Simulation summary

r2SCAN+rVV10 gives SiSe2 (space group P21/c) a C11 of 24.6 GPa, a C12 of 10.5 GPa, a C13 of 1.7 GPa, a C22 of 21.2 GPa, a C23 of 11.8 GPa and a C33 of 49.4 GPa.
r2SCAN+U gives Mn2SnV3(PO4)6 (space group P1) a C24 of 3.5 GPa, a C25 of -4.6 GPa, a C26 of 12.3 GPa, a C34 of 7.4 GPa, a C35 of -12.1 GPa and a C36 of 4.9 GPa.
r²SCAN predicts that K3SiF7 (space group P4/mbm, no. 127) has a C11 of 45.1 GPa, a C12 of 32.1 GPa, a C13 of 24.5 GPa, a C33 of 72.9 GPa, a C44 of 25.5 GPa and a C66 of 25.6 GPa.
r2SCAN+rVV10 predicts that SrInSe2 (space group P4/mmm) has a C11 of 83.4 GPa, a C12 of 39.9 GPa, a C13 of 28.7 GPa, a C33 of 95.5 GPa, a C44 of 13.2 GPa and a C66 of 35.6 GPa.
r²SCAN gives In15SnO24 (space group C2, no. 5) a C46 of -0.5 GPa.
r²SCAN predicts that GeSi (space group C2/m) has a C46 of 0.6 GPa.
r²SCAN predicts that Sr2Ir3PtGa4 (space group P-4m2) has a C11 of 175 GPa, a C12 of 78.7 GPa, a C13 of 106 GPa, a C33 of 176 GPa, a C44 of 43.9 GPa and a C66 of 41.4 GPa.
r²SCAN gives Mg2Ta2O7 (space group P-1, no. 2) a C45 of -22.0 GPa, a C46 of 13.8 GPa and a C56 of -7.7 GPa.